Simulation summary

With r2SCAN+rVV10, we obtain for trigonal Nb1 S1 Te1 in P3m1, no. 156 an average DOS within approximately ±0.2 eV of the Fermi level of 0.773 states/eV per atom.

Calculations on rhombohedral Hf2 Nb1 Se6 in R-3, no. 148 with DFT-LDA yield an average DOS within approximately ±0.2 eV of the Fermi level of 0.437 states/eV per atom.

With GGA-PBEsol, we obtain for orthorhombic Al5 As3 N2 in Imm2, no. 44 an average DOS within approximately ±0.2 eV of the Fermi level of 0.057 states/eV per atom, a Voigt–Reuss–Hill shear modulus of 53.89 GPa, a modulus of elasticity (Hill average) of 137.6 GPa, a Voigt-Reuss-Hill Poisson ratio ν_VRH of 0.277, an isotropic aggregate VP of 6.745 km/s and a speed of sound (shear waves, polycrystal) of 3.746 km/s.

Calculations on trigonal Hf1 N3 Nb1 Zr1 in P3m1, no. 156 with rev-vdW-DF2 yield an average DOS within approximately ±0.2 eV of the Fermi level of 0.346 states/eV per atom.

Calculations on tetragonal Cr1 Hf4 in I4/m, no. 87 (lattice parameters set to Ta4Cr values) with DFT-LDA yield an average DOS within approximately ±0.2 eV of the Fermi level of 1.067 states/eV per atom.

With DFT-LDA, we obtain for cubic Pt1 Ru3 in Pm-3m, no. 221 (lattice parameters set to PtCu3 values) an average DOS within approximately ±0.2 eV of the Fermi level of 0.850 states/eV per atom and an average electron speed at the Fermi level of 7.037 10⁵ m/s.

Calculations on hexagonal C1 Nb1 Sn1 Ti1 in P63mc, no. 186 with SG4 yield an average DOS within approximately ±0.2 eV of the Fermi level of 0.541 states/eV per atom.

With HSE06 hybrid DFT, we obtain for trigonal C2 N3 Nb2 W3 in P3m1, no. 156 an average DOS within approximately ±0.2 eV of the Fermi level of 0.156 states/eV per atom.

Calculations on TiIrCuAl in F-43m with r2SCAN+rVV10 yield an average DOS within approximately ±0.2 eV of the Fermi level of 0.774 states/eV per atom, an average electron speed at the Fermi level of 2.991 10⁵ m/s, a direction-averaged Drude plasma frequency of 3.934 eV and a direction-averaged ρλ of 10.56 10⁻¹⁶ Ω m².

With HSE12s, we obtain for LaYP2 in P4/mmm an average DOS within approximately ±0.2 eV of the Fermi level of 0.038 states/eV per atom, a Voigt–Reuss–Hill shear modulus of 56.99 GPa, a modulus of elasticity (Hill average) of 139.1 GPa, a second-order elastic constant C11 of 154.5 GPa, a second-order elastic constant C12 of 65.25 GPa and a second-order elastic constant C13 of 29.17 GPa.

With DFT-LDA, we obtain for tetragonal Hf2 Te1 in I4/mmm, no. 139 an average DOS within approximately ±0.2 eV of the Fermi level of 0.773 states/eV per atom and an average electron speed at the Fermi level of 4.542 10⁵ m/s.

Calculations on tetragonal C1 La1 Mo2 Si2 in P4/mmm, no. 123 with OFR2 yield an average DOS within approximately ±0.2 eV of the Fermi level of 0.480 states/eV per atom.